Task: estimate the DFT (PBE) result for TaMoCN [P3m1].
Answer: a-axis length 2.934 angstrom, lattice parameter c 5.784 angstrom, density 11.66 g/cm^3 and mean distance to the closest neighbouring atom 2.199 angstrom

Task: estimate the GW (G₀W₀@PBE) result for HgO [P3221] (-0.75% biaxial strain in the (0001) plane).
Answer: calculated E_gap 2.09 eV
Measurements on unstrained HgO (Pnma) find a band gap of 2.15 eV (300 K).

Q: What does DFT (PBE) give for SiGe5Sb8 [Pm]?
A: The average distance from the Sb site to its 3 nearest neighbors is 2.734 angstrom.

Q: What does DFT (PBE) give for SrCo6B4 [P6/mmm]?
A: The largest atomic spin magnetic moment is 0.180 Bohr magnetons.

Task: estimate the DFT (PBEsol) result for Ni3Sn-type LaAl3 [P63/mmc].
Answer: V/N 21.7 Å^3/atom

Q: What does DFT (PBEsol) give for RuCo3Si8 [R-3m] (at p = 4 GPa)?
A: The density of electronic states g(E) within roughly 0.4 eV on either side of the Fermi level is 0.341 states/eV per atom.

Q: What does DFT (LDA) give for SrPd2AsBi [I4mm]?
A: The density of electronic states g(E) within roughly 0.2 eV on either side of the Fermi level is 0.427 states/eV per atom.

Q: What does PET-MAD-S 1.6 (machine-learned potential) give for simple cubic bismuth?
A: The G_Hill is 23.43 GPa, the Young's modulus (Voigt–Reuss–Hill average) is 60.19 GPa, the C11 is 118.5 GPa, the C12 is 10.44 GPa, the C44 is 12.34 GPa and the ν (Hill average) is 0.284.
In experiments on Bi (R-3m), the shear modulus is 12.2 GPa (polycrystal, 298 K), the Young's modulus is 31.7 GPa (298 K) and the Poisson's ratio is 0.333 (polycrystal).